DFT results

We ran GGA-PBEsol on Al2TaC3 in P-3m1 and found that its lattice parameter a is 3.066 Å, its c-axis lattice parameter is 7.496 Å, its ρ is 7.371 g/cm³, its mean distance to the closest neighbouring atom is 2.153 Å, its d_min(Al–first shell) is 2.134 Å and its maximum distance from Al to its first-shell neighbors is 2.195 Å. We ran GGA-PBEsol on Ca3GaZn2 in P4/mmm, tetragonal and found that its lattice parameter a is 3.619 Å, its c-axis lattice parameter is 10.80 Å, its ρ is 3.767 g/cm³, its mean distance to the closest neighbouring atom is 3.119 Å and its mean Ca–neighbor distance (8 nearest neighbors) is 3.128 Å. When LiO2RbZn in I-4m2, tetragonal is calculated with r²SCAN, the lattice parameter a is 3.488 Å, the c-axis lattice parameter is 11.50 Å, the ρ is 4.506 g/cm³, the mean distance to the closest neighbouring atom is 2.213 Å and the mean Rb–neighbor distance (22 nearest neighbors) is 3.343 Å. We ran GGA-PBEsol on NaGdSe2 in R-3m (-1.6% biaxial strain in the (0001) plane) and found that its lattice parameter a is 4.066 Å, its c-axis lattice parameter is 20.89 Å, its ρ is 5.634 g/cm³, its mean distance to the closest neighbouring atom is 2.889 Å, its d_min(Na–first shell) is 2.993 Å and its maximum distance from Na to its first-shell neighbors is 2.993 Å. Experimentally, unstrained NaGdSe2 (α-NaFeO2 type, R-3m) has a = 4.166, c = 20.82 Å (hexagonal axes). We ran r2SCAN+D3(BJ) on PtSSe3Zr in P3m1, trigonal (+2.25% isotropic strain within the (0001) plane) and found that its lattice parameter a is 3.796 Å, its c-axis lattice parameter is 11.28 Å, its ρ is 6.550 g/cm³, its mean distance to the closest neighbouring atom is 2.574 Å, its d_min(Zr–first shell) is 2.577 Å and its maximum distance from Zr to its first-shell neighbors is 2.708 Å. We ran r²SCAN on Mg6S8Zr in Fm-3m, cubic and found that its lattice parameter a is 10.42 Å, its ρ is 2.898 g/cm³ and its mean distance to the closest neighbouring atom is 2.586 Å. When S5Sb4 in P21, monoclinic is calculated with r2SCAN+D3(BJ), the lattice parameter a is 6.884 Å, the unit cell dimension b is 11.94 Å, the c-axis lattice parameter is 7.080 Å, the ρ is 4.082 g/cm³, the mean distance to the closest neighbouring atom is 2.442 Å and the conventional unit cell angle β is 115.2 °. We ran r²SCAN on Mo5Sc in C2/m, monoclinic (+1.5% isotropic strain within the (001) plane) and found that its lattice parameter a is 10.31 Å, its unit cell dimension b is 3.226 Å, its c-axis lattice parameter is 6.325 Å, its ρ is 8.776 g/cm³, its mean distance to the closest neighbouring atom is 2.717 Å and its d_min(Mo–first shell) is 2.623 Å. When AgV in P4/nmm, tetragonal (at 16 gigapascals) is calculated with r²SCAN, the lattice parameter a is 3.032 Å, the c-axis lattice parameter is 6.132 Å, the ρ is 9.355 g/cm³, the mean distance to the closest neighbouring atom is 2.572 Å and the Ag-site bond length averaged over the 14 nearest neighbours is 2.855 Å. When Cd2SSe in Cm is calculated with HSE, the lattice parameter a is 15.70 Å, the unit cell dimension b is 4.258 Å, the c-axis lattice parameter is 7.376 Å, the ρ is 5.125 g/cm³, the mean distance to the closest neighbouring atom is 2.580 Å and the conventional unit cell angle β is 118.0 °. When silicon tetrafluoride (SiF4) in I-43m, cubic (at 6 gigapascals) is calculated with HSE06+D3, the lattice parameter a is 4.934 Å, the ρ is 2.878 g/cm³, the mean distance to the closest neighbouring atom is 1.558 Å, the d_min(Si–first shell) is 1.558 Å and the maximum distance from Si to its first-shell neighbors is 1.558 Å. Experimentally, SiF4 (I-43m) at ambient pressure has a density of 2.18 g/cm³. Experimentally, SiF4 (cubic, I-43m) at ambient pressure has a = 5.421 Å. We ran r²SCAN on AgCuIn2Te4 in I-42m, tetragonal (-2% isotropic strain within the (001) plane) and found that its lattice parameter a is 6.243 Å, its c-axis lattice parameter is 12.98 Å, its ρ is 5.983 g/cm³, its mean distance to the closest neighbouring atom is 2.657 Å, its d_min(Cu–first shell) is 2.571 Å and its maximum distance from Cu to its first-shell neighbors is 2.571 Å.